According to B2GP-PLYP-D3(BJ)//ωB97X-D3(BJ), the gas-phase dissociative electron attachment e⁻ + SiH3(SMe) → SiH3 + SMe⁻ (remark: not checked against measurements) has a thermochemical threshold energy at 0 K of 1.80 eV.
According to B2GP-PLYP-D3(BJ)//ωB97X-D3(BJ), the Al(OH)2⁺ + OH⁻ channel in the electron-impact ion-pair dissociation of gas-phase Al(OH)3 (remark: not checked against measurements; a structure keeps a stray imaginary mode) has a thermochemical threshold energy at 0 K of 10.98 eV.
According to B2GP-PLYP-D3(BJ)//ωB97X-D3(BJ), the gas-phase dissociative electron attachment e⁻ + GeH2Cl → GeH2 + Cl⁻ (remark: not checked against measurements) has a thermochemical threshold energy at 0 K of -0.48 eV.
At the ωB97M-V//ωB97X-D3(BJ) level, ion-pair production in the gas phase (e + TiCl3(OAc) → TiCl2(OAc)⁺ + Cl⁻ + e) (remark: not checked against measurements) shows a thermochemical threshold energy at 0 K of 7.56 eV.
At the PBE0-D3(BJ)//ωB97X-D3(BJ) level, the Cl-loss channel forming YO⁻ in DEA to gaseous YOCl (remark: not checked against measurements) shows a thermochemical threshold energy at 0 K of 3.47 eV.
At the r²SCAN-D4//ωB97X-D3(BJ) level, the loss of F⁻ from PHF on gas-phase electron attachment to leave neutral PH (remark: not checked against measurements) shows a thermochemical threshold energy at 0 K of 1.39 eV.
According to r²SCAN-D4//ωB97X-D3(BJ), the gas-phase dissociative ionization e⁻ + PhNHMe → Ph + NHMe⁺ (rearranged) + 2 e⁻ (parent molecule: N-methylaniline) has a thermochemical threshold energy at 0 K of 10.16 eV.
According to ωB97M-V//ωB97X-D3(BJ), dissociative electron capture by gaseous Mo(NH2)4 to form the Mo(NH2)3⁻ anion and neutral NH2 (remark: not checked against measurements) has a thermochemical threshold energy at 0 K of 2.73 eV.
According to ωB97M-V//ωB97X-D3(BJ), the gas-phase dissociative ionization e⁻ + AuCl(N2) → AuCl + N2⁺ + 2 e⁻ (remark: not checked against measurements) has a thermochemical threshold energy at 0 K of 17.05 eV.
At the CCSD(T)//ωB97X-D3(BJ) level, the ionizing electron collision that splits a free MnBr molecule to give Br + Mn⁺ + 2e (remark: not checked against measurements; includes a large, rough spin-orbit shift) shows a thermochemical threshold energy at 0 K of 10.27 eV.
At the ωB97M-V//ωB97X-D3(BJ) level, F⁺ fragment ion production via e⁻ + SiHF2Br → SiHFBr + F⁺ + 2e⁻ in the gas phase (remark: not checked against measurements) shows a thermochemical threshold energy at 0 K of 24.20 eV.
According to PBE0-D3(BJ)//ωB97X-D3(BJ), the gas-phase dissociative electron attachment e⁻ + MeN=CH2 → CH3NCH⁻ + H (parent molecule: N-methylmethanimine) (remark: not checked against measurements) has a thermochemical threshold energy at 0 K of 3.57 eV.
According to B2GP-PLYP-D3(BJ)//ωB97X-D3(BJ), the gas-phase dissociative electron attachment e⁻ + MoCp(CO)(NO) → MoCp(CO) + NO⁻ (remark: not checked against measurements; a ground state's spin is unsure; spin-contaminated) has a thermochemical threshold energy at 0 K of 3.84 eV.
At the r²SCAN-D4//ωB97X-D3(BJ) level, the gas-phase dissociative electron attachment e⁻ + Ni(CO)3(CNMe) → Ni(CO)3⁻ + CNMe (CNMe: methyl isocyanide) (remark: not checked against measurements; the double hybrid and the other functionals disagree) shows a thermochemical threshold energy at 0 K of 0.04 eV.
According to PBE0-D3(BJ)//ωB97X-D3(BJ), the gas-phase ion-pair formation e⁻ + Ta(NtBu)(NH2) → Ta(NtBu)⁺ + NH2⁻ + e⁻ (remark: not checked against measurements; a ground state's spin is unsure) has a thermochemical threshold energy at 0 K of 10.30 eV.
According to ωB97M-V//ωB97X-D3(BJ), the loss of H⁻ from NHBr2 on gas-phase electron attachment to leave neutral NBr2 (remark: not checked against measurements) has a thermochemical threshold energy at 0 K of 2.77 eV.
At the PBE0-D3(BJ)//ωB97X-D3(BJ) level, the loss of H⁻ from InH2(AsH3) on gas-phase electron attachment to leave neutral InH(AsH3) (remark: not checked against measurements) shows a thermochemical threshold energy at 0 K of 0.93 eV.
According to r²SCAN-D4//ωB97X-D3(BJ), the gas-phase dissociative electron attachment e⁻ + WOCl4(SMe2) → WOCl3(SMe2) + Cl⁻ (remark: not checked against measurements) has a thermochemical threshold energy at 0 K of -0.97 eV.
At the ωB97M-V//ωB97X-D3(BJ) level, the gas-phase electron-impact dissociative ionization Hf(NH3) + e⁻ → Hf⁺ + NH3 + 2e⁻ (remark: not checked against measurements; spin-contaminated; an atom's spin-orbit lowering may be too small) shows a thermochemical threshold energy at 0 K of 6.97 eV.
At the r²SCAN-D4//ωB97X-D3(BJ) level, the gas-phase ion-pair formation e⁻ + Ge(OH)(hfac) → Ge(hfac)⁺ + OH⁻ + e⁻ (hfac: hexafluoroacetylacetonato) (remark: not checked against measurements) shows a thermochemical threshold energy at 0 K of 9.32 eV.
According to CCSD(T)//ωB97X-D3(BJ), the F-loss channel forming SiHF⁻ in DEA to gaseous SiHF2 (remark: not checked against measurements) has a thermochemical threshold energy at 0 K of 4.51 eV.
At the ωB97M-V//ωB97X-D3(BJ) level, the Mo(CO)⁺ + N2 + 2e⁻ channel in electron ionization of gas-phase Mo(CO)(N2) (remark: not checked against measurements; a ground state's spin is unsure) shows a thermochemical threshold energy at 0 K of 6.80 eV.
At the B2GP-PLYP-D3(BJ)//ωB97X-D3(BJ) level, the gas-phase dissociative ionization e⁻ + Sn(acac) → Sn⁺ + acac + 2 e⁻ (acac: acetylacetonato) (remark: not checked against measurements) shows a thermochemical threshold energy at 0 K of 10.78 eV.
According to PBE0-D3(BJ)//ωB97X-D3(BJ), the gas-phase dissociative electron attachment e⁻ + nPrNH2 → C2H5⁻ + CH2NH2 (parent molecule: propylamine) (remark: not checked against measurements) has a thermochemical threshold energy at 0 K of 3.66 eV.